Simulation summary

Calculations on SrPtAuZn in R3m, No. 160 with r2SCAN yield a formation energy of -0.70 eV per atom.

Calculations on AgNa<sub>2</sub>BiBr<sub>6</sub> in R3, No. 146 with PET-MAD-S 1.6 (machine-learned potential) (remark: without LO-TO splitting) yield a highest zone-center phonon of 161 cm⁻¹.

With r2SCAN+rVV10, we obtain for Mg<sub>3</sub>GaO in Pm-3m, No. 221 a formation energy of -1.10 eV per atom.

With r2SCAN+SOC, we obtain for Pd<sub>4</sub>S in P-42<sub>1</sub>c, No. 114 a volume of 14.9 Å³ per atom.

With PET-OMAD-S (machine-learned potential), we obtain for PtPd2In in P4/mmm a formation energy of -0.43 eV per atom.

With PBEsol+D3, we obtain for GaAl<sub>3</sub>As<sub>3</sub>Sb in Cm, No. 8 (-1.5% biaxial strain in the (100) plane) a calculated smallest direct gap of 0.881 eV.

With r2SCAN, we obtain for Ga<sub>4</sub>AsSb<sub>3</sub> in R3m, No. 160 a volume of 27.3 Å³ per atom.

With PBEsol, we obtain for Ca<sub>4</sub>La<sub>2</sub>AlInO<sub>2</sub> in I4/mmm, No. 139 (remark: doubtful: the cell and its end members may not have kept one structure) an energy of mixing from Ca2LaAlO and Ca2LaInO in the P4/mmm structure of 0.833 meV/atom.

Calculations on HfZrCN in Pmm2, No. 25 with HSE06 yield a lowest optical phonon at the zone centre (negative if imaginary) of 135.0 cm⁻¹.

Calculations on Sr<sub>2</sub>AuBiO<sub>6</sub> in C2/m, No. 12 (+1.6% biaxial strain in the (010) plane) with HISS yield a calculated smallest direct gap of 3.609 eV.

With PBEsol, we obtain for HfWNb2C4 in Pmmm a volume of 11.0 Å³ per atom.

With PBEsol, we obtain for Ag₂ZnTiS₃Te in #8 a volume of 22.7 Å³ per atom.